Computed values

cubic Mg12As3N5 in Ia-3d was studied in r2SCAN+rVV10, where its total magnetic moment per atom equals 0.0 μ_B/atom. Within HSE06, triclinic Y13HfGe7Se7 in P-1 is found to have a total magnetic moment per atom of 0.0 μ_B/atom. Within r2SCAN, orthorhombic Ca2Bi2O7 in Imma is found to have a mean atomic volume of 14 Å3/atom. orthorhombic Lu2YSiC in Cmcm was studied in r2SCAN, where its mean atomic volume equals 21 Å3/atom.